Computed values

An O atom (bonded to 2 Ga and 1 Zn; 3.78 Å from the defect) at interstitial H (charge -1; as a hydroxyl; nearest metals Ga at 2.5 Å, In at 2.6 Å, In at 2.9 Å, Ga at 2.9 Å and In at 3.0 Å) in a-InGaZnO4 (low density, 5.24 g/cc) was studied in r2SCAN meta-GGA (remark: such values missed their lab check; a learned potential made the glass; metals trap two of the electrons, and in HSE06 such forms are almost never as stable as charge +1; includes a lasting rearrangement of the glass), where its quadrupole coupling C_Q of ¹⁷O equals 5.38 MHz and its field-gradient asymmetry η equals 0.57.